Simulation summary

## Ag2BaSe2 (I4/mmm, no. 139)
WC results
calculated VBM–CBM gap: 0.71 eV

## Al2GaN4Sc (P-42m, no. 111)
PBEsol results
remark: without LO-TO splitting
highest-frequency Γ mode without LO–TO splitting: 699 cm^-1

## RbCl (P63/mmc)
HSE06@PBE results
calculated VBM–CBM gap: 5.88 eV
experiment: RbCl (Fm-3m): band gap 8.3 eV

## MgDy (Pm-3m)
PBEsol results
remark: without LO-TO splitting
highest-frequency Γ mode without LO–TO splitting: 214 cm^-1

## Fe3Co10Pd (P3m1)
SevenNet-l3i5 (machine-learned potential) results
C44: 88.48 GPa

## LiAsBr4 (C2/m)
MACE-MPA-0+D3(BJ) (machine-learned potential) results
enthalpy of formation: -1.08 eV per atom

## N2OZr2 (I4/mmm, no. 139)
HSE06 results
calculated VBM–CBM gap: 2.70 eV

## B3Ca3LiMgN6 (R-3m, no. 166)
PBEsol results
low-frequency dielectric constant: 15.8

## InO2Rb3 (R-3c, no. 167)
WC results
remark: doubtful: it includes the strain energy of another functional's geometry
enthalpy of formation: -0.78 eV per atom

## BiNaS2 (P4/mmm, no. 123), pressure: 4 GPa
SevenNet-l3i5 (machine-learned potential) results
average volume per atom: 21.9 Å^3/atom

## GeSe4Sn3 (Pm, no. 6), (001) plane strained biaxially by +1%
rev-vdW-DF2 results
me*: 0.22 m₀

## Li2ScTaIr4 (R-3m)
PBEsol results
density of states N(E) averaged over approximately EF ± 0.2 eV: 0.449 states/eV per atom

## BaCaHf2O6 (Pmm2, no. 25)
r2SCAN results
remark: doubtful
mh* (harmonic average over directions): 1.613 m₀

## LiCdH2 (P4/mmm)
LDA results
density of states N(E) averaged over approximately EF ± 0.2 eV: 0.165 states/eV per atom
mean magnitude of the group velocity on the Fermi surface: 9.439 10⁵ m/s

## FeGe2LaPd (F222, no. 22), (001) plane strained biaxially by -1.6%
PBEsol results
average volume per atom: 18.0 Å^3/atom

## S4TaW (P-6m2, no. 187), biaxially strained by +1% in the (0001) plane, cell otherwise fixed
r2SCAN results
density of states N(E) averaged over approximately EF ± 0.2 eV: 0.379 states/eV per atom

## Hf2NbO8Ti (Pmmm, no. 47), (100) plane strained biaxially by -2.4%
PBEsol results
largest single-site spin moment (m_max): 0.291 Bohr magnetons
average in-plane stress (tensile positive): -9.370 GPa

## Hf3NbO8 (P-4m2, no. 115), biaxially strained by +2% in the (001) plane, cell otherwise fixed
PBE results
remark: doubtful: the average over energy may be far from the value at the Fermi level itself, and can even change the other way
density of states N(E) averaged over approximately EF ± 0.4 eV: 0.255 states/eV per atom

## As2BaHg2 (I4/mmm, no. 139), [110] axis strained uniaxially by +2.4%
PBE+D3+SOC results
density of states N(E) averaged over approximately EF ± 0.2 eV: 0.374 states/eV per atom

## CuAu-ordered AlAs2Ga (P-4m2, no. 115), (110) plane strained biaxially by -1.5%
GFN1-xTB (tight binding) results
average volume per atom: 22.5 Å^3/atom

## YCr5Fe7 (Imm2)
PBE results
net magnetic moment μ: 0.62 Bohr magnetons per atom

## B2 RhY
PET-OMat-S (machine-learned potential) results
shear modulus (VRH average): 43.59 GPa
Young's modulus (Voigt–Reuss–Hill average): 115.1 GPa
C11: 189.6 GPa
C12: 65.04 GPa
C44: 34.22 GPa
Voigt-Reuss-Hill Poisson ratio ν_VRH: 0.320

## AuSn4 (Ccce), +2.4% uniaxial strain along [001], other dimensions held
PBEsol results
calculated VBM–CBM gap: 0.00 eV

## O2Sn (P6_222, no. 180)
PBEsol results
me*: 0.36 m₀
experiment: O2Sn (P42/mnm): electron mass 0.3 m_e (density-of-states)

## AlAs2Ga2N (P3m1, no. 156), (0001) plane strained biaxially by +0.75%
PBE results
density of states N(E) averaged over approximately EF ± 0.2 eV: 0.102 states/eV per atom
total energy per atom referenced to zero strain: 0.802 meV atom⁻¹
average in-plane stress (tensile positive): 1.098 GPa

## Cr4O7Rb2 (Cm, no. 8)
r2SCAN results
net magnetic moment μ: 0.92 Bohr magnetons per atom

## Li5AgO2S (P4/mmm), +0.75% uniaxial strain along [100]
optB88-vdW results
calculated smallest direct gap: 2.560 eV

## O5TiW (C2, no. 5)
PBEsol results
average volume per atom: 11.1 Å^3/atom

## NbSi4Ti (I4/mmm, no. 139)
PBEsol results
enthalpy of formation: -0.18 eV per atom

## Br2Cs2F4Zr (P4/mmm, no. 123)
PBEsol results
density of states at the Fermi energy: 0.390 states/eV per atom
C11: 71.65 GPa
C12: 18.73 GPa
C13: 5.02 GPa
C33: 17.25 GPa
C44: 6.36 GPa

## CN4Nb3V2 (Immm, no. 71)
PET-OMAD-S (machine-learned potential) results
shear modulus (VRH average): 135.4 GPa
Young's modulus (Voigt–Reuss–Hill average): 350.9 GPa
Voigt-Reuss-Hill Poisson ratio ν_VRH: 0.296
longitudinal wave speed cL in a polycrystal: 7.856 km s⁻¹
shear sound speed (polycrystalline): 4.229 km s⁻¹
elastic-constant Debye temperature TD: 655.9 K

## Li4N4NbSc (P2/m, no. 10), constrained to the Li4YNbN4 lattice
PBEsol results
⟨dNN⟩: 2.078 Å
mean Sc-site bond distance (CN = 6): 2.274 Å